Computed values

gas-phase reaction Ga(allyl)Me2 → GaMe2 + allyl | a collision-limit estimate on ωB97M-V//PBE0-D3(BJ) (remark: not checked against measurements) | log10 of the upper-bound first-order rate constant (s⁻¹) in the high-pressure limit at 200 °C: -9.2 | log10 of the upper-bound first-order rate constant (s⁻¹) in the high-pressure limit at 300 °C: -4.4 | log10 of the upper-bound first-order rate constant (s⁻¹) in the high-pressure limit at 400 °C: -1.0
gas-phase reaction GeMe(NH2)3 → GeMe(NH2)2 + NH2 | a collision-limit estimate on CCSD(T)//PBE0-D3(BJ) (remark: not checked against measurements) | log10 of the upper-bound first-order rate constant (s⁻¹) in the high-pressure limit at 200 °C: -21.9 | log10 of the upper-bound first-order rate constant (s⁻¹) in the high-pressure limit at 300 °C: -14.8 | log10 of the upper-bound first-order rate constant (s⁻¹) in the high-pressure limit at 400 °C: -9.8
gas-phase reaction Ca(OtBu)2 → Ca(OtBu) + OtBu | a collision-limit estimate on PBE0-D3(BJ) (remark: not checked against measurements) | log10 of the upper-bound first-order rate constant (s⁻¹) in the high-pressure limit at 200 °C: -24.0 | log10 of the upper-bound first-order rate constant (s⁻¹) in the high-pressure limit at 300 °C: -16.6 | log10 of the upper-bound first-order rate constant (s⁻¹) in the high-pressure limit at 400 °C: -11.4
gas-phase reaction Ga(OMe)3 → Ga(OMe)2 + OMe | a collision-limit estimate on PBE0-D3(BJ) (remark: not checked against measurements) | log10 of the upper-bound first-order rate constant (s⁻¹) in the high-pressure limit at 200 °C: -18.2 | log10 of the upper-bound first-order rate constant (s⁻¹) in the high-pressure limit at 300 °C: -11.7 | log10 of the upper-bound first-order rate constant (s⁻¹) in the high-pressure limit at 400 °C: -7.1
gas-phase reaction GeCl3(dmae) → GeCl3 + dmae, dmae: 2-dimethylaminoethoxo | a collision-limit estimate on ωB97M-V//PBE0-D3(BJ) (remark: not checked against measurements) | log10 of the upper-bound first-order rate constant (s⁻¹) in the high-pressure limit at 200 °C: -19.2 | log10 of the upper-bound first-order rate constant (s⁻¹) in the high-pressure limit at 300 °C: -12.2 | log10 of the upper-bound first-order rate constant (s⁻¹) in the high-pressure limit at 400 °C: -7.2
the gas-phase reaction InF2(OH) → InF2 + OH | a collision-limit estimate on PBE0-D3(BJ) (remark: not checked against measurements) | log10 of the upper-bound first-order rate constant (s⁻¹) in the high-pressure limit at 200 °C: -17.7 | log10 of the upper-bound first-order rate constant (s⁻¹) in the high-pressure limit at 300 °C: -11.6 | log10 of the upper-bound first-order rate constant (s⁻¹) in the high-pressure limit at 400 °C: -7.3
the gas-phase reaction Ga(NEtMe) → Ga + NEtMe | a collision-limit estimate on CCSD(T)//PBE0-D3(BJ) (remark: not checked against measurements) | log10 of the upper-bound first-order rate constant (s⁻¹) in the high-pressure limit at 200 °C: -17.2 | log10 of the upper-bound first-order rate constant (s⁻¹) in the high-pressure limit at 300 °C: -11.3 | log10 of the upper-bound first-order rate constant (s⁻¹) in the high-pressure limit at 400 °C: -7.1
the gas-phase reaction [Cd(NMe2)2]2 → 2 Cd(NMe2)2 | a collision-limit estimate on ωB97M-V//PBE0-D3(BJ) (remark: not checked against measurements) | log10 of the upper-bound first-order rate constant (s⁻¹) in the high-pressure limit at 200 °C: 4.3 | log10 of the upper-bound first-order rate constant (s⁻¹) in the high-pressure limit at 300 °C: 7.0 | log10 of the upper-bound first-order rate constant (s⁻¹) in the high-pressure limit at 400 °C: 8.8
the gas-phase reaction [YMe3]2 → 2 YMe3 | a collision-limit estimate on PBE0-D3(BJ) (remark: not checked against measurements) | log10 of the upper-bound first-order rate constant (s⁻¹) in the high-pressure limit at 200 °C: -5.0 | log10 of the upper-bound first-order rate constant (s⁻¹) in the high-pressure limit at 300 °C: -0.8 | log10 of the upper-bound first-order rate constant (s⁻¹) in the high-pressure limit at 400 °C: 2.2
gas-phase reaction CH3Cl → CH2Cl + H | a collision-limit estimate on ωB97M(2)//PBE0-D3(BJ) (remark: not checked against measurements) | log10 of the upper-bound first-order rate constant (s⁻¹) in the high-pressure limit at 200 °C: -28.6 | log10 of the upper-bound first-order rate constant (s⁻¹) in the high-pressure limit at 300 °C: -20.6 | log10 of the upper-bound first-order rate constant (s⁻¹) in the high-pressure limit at 400 °C: -14.9
gas-phase reaction WCp2H2 → WCpH2 + Cp | a collision-limit estimate on ωB97M(2)//PBE0-D3(BJ) (remark: not checked against measurements; far from the other functionals; a ground state's spin is unsure) | log10 of the upper-bound first-order rate constant (s⁻¹) in the high-pressure limit at 200 °C: -41.6 | log10 of the upper-bound first-order rate constant (s⁻¹) in the high-pressure limit at 300 °C: -30.4 | log10 of the upper-bound first-order rate constant (s⁻¹) in the high-pressure limit at 400 °C: -22.6
the gas-phase reaction AlMe2(OtBu) → AlMe2 + OtBu | a collision-limit estimate on CCSD(T)//PBE0-D3(BJ) (remark: not checked against measurements) | log10 of the upper-bound first-order rate constant (s⁻¹) in the high-pressure limit at 200 °C: -36.2 | log10 of the upper-bound first-order rate constant (s⁻¹) in the high-pressure limit at 300 °C: -26.5 | log10 of the upper-bound first-order rate constant (s⁻¹) in the high-pressure limit at 400 °C: -19.7